Calculated properties

An In atom (bonded to 6 O; 2.59 Å from the defect) at an O vacancy (charge +2; the missing O was bonded to 2 In, 1 Ga and 1 Zn; nearest metals Zn at 2.2 Å, In at 2.5 Å, In at 2.6 Å, Ga at 3.0 Å and Ga at 3.3 Å) in amorphous InGaZnO4 of low density (5.53 g/cm³) was studied in r²SCAN (remark: not checked against measurements; a learned potential made the glass; includes a lasting rearrangement of the glass; without the cell's charged background, about 0.2 eV higher per unit of positive charge; with the core hole its sign may differ), where its initial-state In 1s binding energy relative to the average for indium in the defect-free film equals -0.29 eV and its initial-state ΔBE(In 1s) vs. the same atom without the defect equals -0.47 eV.